DFT results

Task: estimate the r²SCAN result for ScTi$_{2}$Mo (space group P4/mmm).
Answer: mean spins with what they induce (Sc) 0.75 μB, mean spins with what they induce (Ti) 0.50 μB and mean spins with what they induce (Mo) 0.28 μB